First-principles data

When the F atom at the [1-100]-axis symmetric tilt grain boundary on the (11-22) plane of hcp Ru (one solute atom per 0.95 nm²) is calculated with DFT-PBEsol (remark: the same calculation in r2SCAN missed its lab check), the min E_seg vs. substitutional solute in bulk Ru (E_seg < 0: segregation favored) is -0.99 eV.